Formula & Symmetry & System & Theory & Lattice strain perpendicular to the (11-20) planes [%] \\
\hline
hexagonal Zr$_3$PdNiCuAl$_3$ & P-6 & +0.75% biaxial strain parallel to (11-20) & r²SCAN & -0.713 \\
rhombohedral MgHg$_3$S$_4$ & R3m & +4.5% biaxial strain parallel to (11-20) & r²SCAN & -4.223 \\
Mo2AlN & P63/mmc & +1% biaxial strain in the (11-20) plane & r²SCAN & -1.075 \\
trigonal MgHfN$_2$ & P3m1 & -1% biaxial strain parallel to (11-20) & HSE06 & 0.581 \\
8H-SiC & P6$_3$mc & -1.6% biaxial strain parallel to (11-20) & HSE06 & 0.591 \\
trigonal Pb$_4$Mg$_2$Se$_5$Te & P-3m1 & +1.2% biaxial strain parallel to (11-20) & HSE06 & -0.984 \\
hexagonal YZnPb & P6$_3$/mmc & -0.75% biaxial strain parallel to (11-20) & r²SCAN & 0.494 \\
trigonal Mg$_2$Hg$_6$S$_5$Se$_3$ & P3m1 & +1.2% biaxial strain parallel to (11-20) & r²SCAN & -1.374 \\
WTeO6 & P6/mmm & -1.2% biaxial strain in the (11-20) plane & r²SCAN & 0.396 \\
Hg2Zn2S3Te & R3m & -1% biaxial strain in the (11-20) plane & r²SCAN & 1.130 \\
rhombohedral MgCoNi$_3$O$_8$ & R-3m & +1.5% biaxial strain parallel to (11-20) & r²SCAN & -0.681 \\
GaAl3N2P2 & P3m1 & -1.5% biaxial strain in the (11-20) plane & r²SCAN & 1.163 \\
AuNiSn & P-62m & +0.8% biaxial strain in the (11-20) plane & r²SCAN & -1.329 \\
trigonal Fe$_5$Ge & P-3m1 & +0.5% biaxial strain parallel to (11-20) & GGA-PBEsol & -0.342 \\
Mg3Y3Au2Cu & P-62m & +1.2% biaxial strain in the (11-20) plane & r²SCAN & -1.278 \\
trigonal AuNi$_2$InSn$_4$ & P-3m1 & +0.5% biaxial strain parallel to (11-20) & r²SCAN & -0.434 \\
rhombohedral In$_2$Al$_2$P$_3$Sb & R3m & -1% biaxial strain parallel to (11-20) & r²SCAN & 0.693 \\
trigonal CsPdO$_6$Br & P312 & +2.25% biaxial strain parallel to (11-20) & HSE06 & -1.178 \\
hexagonal W$_4$MoN$_5$ & P-6m2 & -1% biaxial strain parallel to (11-20) & r²SCAN & 0.710 \\
trigonal La$_3$TiAl$_2$O$_9$ & P-3m1 & +3% biaxial strain parallel to (11-20) & r²SCAN & -2.377 \\
hexagonal SrHOCl & P6$_3$mc & +1.5% biaxial strain parallel to (11-20) & HSE06 & -1.059 \\
trigonal Pb$_5$MgSe$_3$Te$_3$ & P3m1 & -1.5% biaxial strain parallel to (11-20) & HSE06 & 1.432 \\
hexagonal WC & P-6m2 & -1.5% biaxial strain parallel to (11-20) & r²SCAN & 0.969 \\
2H-Si & - & -2.4% biaxial strain parallel to (11-20) & r²SCAN & 1.228 \\